First-principles data

| Crystal | Symmetry | Method | Shear modulus G [GPa] | Young modulus [GPa] |
|---|---|---|---|---|
| ScPtGa | Pnma, orthorhombic | r²SCAN | 38 | 103 |
| Zn<sub>2</sub>TeSe | P-4m2, tetragonal | r²SCAN+rVV10 | 27 | 70 |
| Ag<sub>6</sub>InSb | Pmm2, orthorhombic | r²SCAN | 25 | 69 |
| Ba2Zn3Si | Fmmm | r²SCAN | 21 | 54 |
| Cu<sub>2</sub>ZrSn | P6<sub>3</sub>/mmc, hexagonal | PBEsol | 53 | 141 |
| SrIr<sub>2</sub>Ge<sub>2</sub> | I4/mmm, tetragonal | r²SCAN | 73 | 177 |
| AgGaP2Se6 | Pbca | r²SCAN+rVV10 | 11 | 29 |
| scheelite-type potassium tetraoxoruthenate(VII) | - | r²SCAN | 12 | 31 |
| CaMg<sub>2</sub>F<sub>6</sub> | P-31m, trigonal | r²SCAN | 40 | 103 |
| Pd2Ag | I4/mmm | r²SCAN | 51 | 139 |
| Bi7Al16NbSe32 | I4 | r²SCAN | 19 | 45 |
| LaAg<sub>8</sub>Te<sub>6</sub> | R-3, rhombohedral | r²SCAN+rVV10 | 13 | 34 |
| Hf<sub>15</sub>AgGe<sub>16</sub> | Cm, monoclinic | r²SCAN | 58 | 151 |
| Ti5GeSi2 | Cmcm | r²SCAN | 98 | 241 |
| Y4AsTe3 | R-3m | r²SCAN+rVV10 | 38 | 96 |
| Cr<sub>4</sub>ZnGaC<sub>2</sub> | P-6m2, hexagonal | r²SCAN+rVV10 | 119 | 288 |